Computed values

DD-PBE0 on HSE06 geometries gives interstitial C in β-Ga2O3 (space group C2/m) (charge +3, spin 1/2, about Cs symmetry, nucleus: Ga with 6 O at 1.92 to 2.10 Å, 4.59 Å from the atom with the most spin) (remark: this charge is never the stable one; the isotropic part lacks core polarization) a ⁶⁹Ga isotropic hyperfine coupling of 19.9 MHz and a dipolar hyperfine coupling T(⁶⁹Ga) (A∥ = A_iso + 2T) of 1.01 MHz.
r2SCAN on HSE06 geometries gives a Co_Ga center in GaN (charge -1, spin 3/2, about C3v symmetry, nucleus: Ga with 4 N at 1.91 to 1.97 Å, 3.17 Å from the atom with the most spin, mean of 3 alike) (remark: the isotropic part lacks core polarization; in a test radical the isotropic part was over 25% off the all-electron value) a ⁶⁹Ga isotropic hyperfine coupling of 3.72 MHz and a dipolar hyperfine coupling T(⁶⁹Ga) (A∥ = A_iso + 2T) of 0.64 MHz.
PBEsol on HSE06 geometries gives Al on Zn's site next to N on O's site in InGaZnO4 (space group P2/m) (Ga and Zn ordered in rows, charge +1, spin 1/2, on the O site with 2 Ga and 2 Zn at a mean 2.03 Å, about Cs symmetry, nucleus: Ga with 4 O at 1.87 to 2.17 Å and 1 N at 1.96 Å, 1.96 Å from the atom with the most spin, mean of 2 alike) (remark: the isotropic part lacks core polarization) a ⁶⁹Ga isotropic hyperfine coupling of -100 MHz and a dipolar hyperfine coupling T(⁶⁹Ga) (A∥ = A_iso + 2T) of -0.95 MHz.